Formula; Symmetry; Functional; Result
Zr₃IrN; No. 63; r²SCAN; bulk modulus B_0 184 GPa
Mg2NH; I41/amd; r²SCAN; "avg. Bader charge (Mg) 1.68 e; avg. Bader charge (N) -2.47 e; avg. Bader charge (H) -0.90 e"